{"formula": "monoclinic HfO2", "sg": "P21/c", "case": "S on O's site next to Y on Hf's site, charge -1, on the O site with 3 Hf at 2.04 to 2.14 Å", "xc": "r²SCAN", "remark": "such values missed their lab check, which had only other elements; the frozen core may make Hf's shifts 10 to 20% too large", "Hf 4f EB(defective) − EB(pristine) in the initial-state picture for an atom 2.7 Å from the defect centre [eV]": -0.29, "Hf 4f EB(defective) − EB(pristine) in the initial-state picture for an atom 2.8 Å from the defect centre [eV]": -0.30, "Hf 4f EB(defective) − EB(pristine) in the initial-state picture for an atom 4.0 Å from the defect centre [eV]": -0.12}